Calculated properties

1. AgSn5 in Fmmm, neutral Sn-on-Ag antisite, 24-atom cell: HSE06 hybrid DFT density of states within about 0.4 eV of the Fermi level 0.407 states/eV per atom
2. Bi2Te3-type indium(III) telluride in R-3m, No. 166, Ta-for-In substitution (Ta_{In}), 25% Ta doping: rVV10 density of states within about 0.4 eV of the Fermi level 0.596 states/eV per atom
3. Ba2AuCu in Amm2: rev-vdW-DF2 density of states within about 0.4 eV of the Fermi level 0.672 states/eV per atom
4. infinite-layer CaCuO2, N-for-O substitution (N_{O}), 1 in every 16 substituted: DFT (PBEsol) density of states within about 0.4 eV of the Fermi level 0.321 states/eV per atom
5. Pd2Al in Pnma, Mo substituting for Pd (site 2 of 2), 12.5% Mo: rSCAN density of states within about 0.4 eV of the Fermi level 0.526 states/eV per atom
6. Ni2Ru2Co4Si3Ge in Pm: HSE06 hybrid DFT density of states within about 0.4 eV of the Fermi level 0.257 states/eV per atom, spin polarisation near the Fermi level -3.23 %, largest spin moment on one atom 1.929 μB
7. RuTa3W2 in P4/mmm, No. 123, Fe-for-W substitution (Fe_{W}), 1 in every 8 substituted: DFT (PBEsol) density of states within about 0.4 eV of the Fermi level 0.572 states/eV per atom, spin polarisation near the Fermi level 4.15 %, net spin moment of the cell 0.339 μB, largest spin moment on one atom 0.545 μB
8. C11b AlCr2 in I4/mmm, No. 139, Rh-for-Cr substitution (Rh_{Cr}), 1 in every 18 substituted: vdW-DF-cx density of states within about 0.4 eV of the Fermi level 0.716 states/eV per atom
9. Ge2La2OY2 in I4/mmm, No. 139, B-for-O substitution (B_{O}), 1 in every 5 substituted: HSE06 hybrid DFT (remark: doubtful: the average over energy may be far from the value at the Fermi level itself, and can even change the other way) density of states within about 0.4 eV of the Fermi level 0.541 states/eV per atom
10. AlCo6Ta in P-6m2, No. 187, neutral Ta-on-Co antisite (Ta_{Co}) (site 1 of 2), 24-atom simulation cell: DFT (PBEsol) density of states within about 0.4 eV of the Fermi level 1.244 states/eV per atom, net spin moment of the cell 0.001 μB, largest spin moment on one atom 0.000 μB
11. Hf2NbS8Sn in P2/m, No. 10, N-for-S substitution (N_{S}) (next to 1 Hf and 2 Sn), 1 in every 16 substituted: HSE06+D3(BJ) density of states within about 0.4 eV of the Fermi level 0.135 states/eV per atom
12. AlAu2BaGa in I-4m2, No. 119: HSE03 density of states within about 0.4 eV of the Fermi level 0.454 states/eV per atom
13. AlAs3Ni12 in P4/mmm, No. 123, Co-for-Ni substitution (Co_{Ni}) (site 3 of 5), 4.17% Co doping: HSE06 hybrid DFT density of states within about 0.4 eV of the Fermi level 0.419 states/eV per atom
14. SrCa3Cu4 in P3m1, Ag substituting for Cu (site 2 of 4), 1 in 16: HSE06 hybrid DFT density of states within about 0.4 eV of the Fermi level 0.510 states/eV per atom
15. AuCuIn4 in P4/mmm, No. 123: SCAN density of states within about 0.4 eV of the Fermi level 0.336 states/eV per atom
16. anti-ThCr2Si2-type BiLa2O2, Sn-for-Bi substitution (Sn_{Bi}), 1 in every 5 substituted: HSE06 hybrid DFT density of states within about 0.4 eV of the Fermi level 0.164 states/eV per atom
17. Ge6Ta3V7 in P-62m, No. 189: LAK density of states within about 0.4 eV of the Fermi level 0.582 states/eV per atom
18. Ca5Zn3 in Fmmm, No. 69, Cu-for-Zn substitution (Cu_{Zn}) (8-fold site), 1 in every 12 substituted: OFR2 density of states within about 0.4 eV of the Fermi level 0.837 states/eV per atom
19. Sr2AuAl7 in P4mm: r2SCAN meta-GGA density of states within about 0.4 eV of the Fermi level 0.281 states/eV per atom
20. In14Ni3Pd3 in R3m, No. 160: r2SCAN+rVV10 density of states within about 0.4 eV of the Fermi level 0.249 states/eV per atom
21. CaO4Ti2 in Cmcm, No. 63: MS0 density of states within about 0.4 eV of the Fermi level 0.381 states/eV per atom
22. MgAgSn in I4/mmm, Cu substituting for Ag, 1 in 10: r2SCAN meta-GGA density of states within about 0.4 eV of the Fermi level 0.347 states/eV per atom
23. Hf4TaMo3Nb4 in I4mm: DFT-LDA density of states within about 0.4 eV of the Fermi level 1.268 states/eV per atom
24. CoInS3Ti in P2_1/m, No. 11: DFT (PBEsol) density of states within about 0.4 eV of the Fermi level 0.531 states/eV per atom, spin polarisation near the Fermi level -10.52 %, largest spin moment on one atom 0.638 μB
25. Cu6IrNb3Ru6 in P3m1, No. 156: OFR2 density of states within about 0.4 eV of the Fermi level 0.682 states/eV per atom
26. Ca2N2P2SnZr in P2/m, No. 10: revTPSS density of states within about 0.4 eV of the Fermi level 0.203 states/eV per atom
27. AsHfSbZr in P6_3mc, No. 186, neutral Sb-on-As antisite (Sb_{As}), 32-atom simulation cell: DFT (PBEsol) density of states within about 0.4 eV of the Fermi level 0.300 states/eV per atom
28. AlRh3 in P4/mbm, No. 127, neutral missing Rh atom (V_{Rh}) (13-fold site), 32-atom simulation cell: optPBE-vdW density of states within about 0.4 eV of the Fermi level 0.910 states/eV per atom
29. Ta10Ge7 in P-31m: r2SCAN meta-GGA density of states within about 0.4 eV of the Fermi level 0.435 states/eV per atom
30. AlIr2SrTa in I-4m2, No. 119: DFT (PBEsol) density of states within about 0.4 eV of the Fermi level 0.740 states/eV per atom
31. H4Mg2Pd in I4/mmm, No. 139: HSE06 hybrid DFT density of states within about 0.4 eV of the Fermi level 0.078 states/eV per atom
32. Ir3LaPt2 in P6/mmm, No. 191, Au-for-Pt substitution (Au_{Pt}), 1 in every 12 substituted: r2SCAN meta-GGA density of states within about 0.4 eV of the Fermi level 0.752 states/eV per atom